Simulation summary

Task: estimate the DFT-r2SCAN result for ordered Ta1.5Nb0.5Ni [Cmmm].
Answer: mean formation energy of a set of vacancies 2.78 eV